Calculated properties

Task: estimate the r²SCAN with semicore states result for an O atom (bonded to 1 In and 3 Zn at 1.99 to 2.12 Å) in a-In-Zn-O (cation ratio In:Zn = 1:5) (defect-free, melt-quenched sample 6) (remark: such values missed their lab check; a learned potential made the glass).
Answer: ¹⁷O C_Q -3.02 MHz